Computed values

B3LYP-D4/C-PCM gives the second transition state in the aqueous cleavage of the Si-Si bond of Si(SiH3)2(OH)-SiH3 (a cluster model of silicon) by water (helped by F⁻) (3 further explicit waters, etchant at 1 mol/L, direct path with no adduct; at this point: H transfer) a Si-Si distance (bond to the leaving group) of 4.065 Å and a magnitude of the imaginary frequency of 1034 cm-1.